DFT results

| Compound | Space group | Functional | Remark | E_f [eV per atom] |
|---|---|---|---|---|
| CsRb2At3 | P-3m1, No. 164 | MS0 | - | -1.6 |
| Ta4Nb3V | P4/mmm, No. 123 | r²SCAN+rVV10 | doubtful: it includes the strain energy of another functional's geometry | 0.0 |
| In2PSb | P3m1, No. 156 | PBEsol | - | -0.1 |
| Al5P2Sb3 | C2, No. 5 | PET-MAD-S 1.6 (machine-learned potential) | - | -0.4 |
| Ga3AlSbAs3 | P3m1 | r²SCAN+SOC | - | -0.4 |
| HfTiSi | Ima2, No. 46 | r²SCAN+SOC | - | -0.7 |
| TiPt5 | Cmmm, No. 65 | PBEsol | - | -0.6 |
| B5N3PAs | Imm2, No. 44 | PET-OMat-S (machine-learned potential) | - | -0.3 |
| Mg2Zn3O5 | I-4m2, No. 119 | PBEsol | - | -2.0 |
| CsKSb2SSe3 | P1, No. 1 | GAM | - | -0.6 |
| ZnSn4SeTe4 | I4mm, No. 107 | r2SCAN | - | -0.2 |
| Sn3C | R-3m, No. 166 | HSE06 | - | 0.6 |